Task: estimate the HSE06 ΔSCF on r²SCAN+rVV10 geometries result for a surface Hf atom (bonded to 6 O, and to F of the adsorbate; 1.5 Å below the adsorbate-free surface's top heavy atom) beside reacted MoF6 (split into F5MoO (with O from the slab, on Hf) and F (on Hf)) on hydroxylated monoclinic HfO2(001), with 7.6 bridging OH per nm² (coverage 0.95 per nm²) (remark: its lab check passed, but had no case like this; its calibration, in a metal, may not carry over; other products may be lower; less sure for a transition metal in a compound).
Answer: binding energy Eb of the hafnium 4f7/2 level with respect to the vacuum level of the surface without adsorbates (calibrated to one measured line) 21.99 eV